rev-vdW-DF2 gives the band of the Si-H stretch of SiH bonded to two Si (one mode per cell) at the reacting site after the step Cl* + H* → HCl(g) (with both atoms from the first of two neighbouring top atoms that aren't dimerised (SiH-Cl and SiH-H); each site atom also has an outer H) on otherwise H-terminated Si(001)-2×1 (slab model with a cell area of 2.4 nm²) (remark: the product may have lower forms) an ω_harm of 2088 cm-1.
PBEsol predicts that the band of the Mo-O stretch of O bonded to Mo and Si (mixed with the Si-O stretch of O bonded to Mo and Si; one mode per cell) at the reacting site before the step O-MoCl4* + H2O + H2O → O-MoCl3(OH)* + HCl + H2O (earlier: MoCl5 binds at O-H and loses Cl as HCl) on hydroxylated (101) face of α-cristobalite SiO2 with 4.9 OH nm⁻² present as single silanols (slab model with a cell area of 1.6 nm²) (remark: such values missed their lab check in r2SCAN+rVV10) has an ω_harm of 949 cm-1.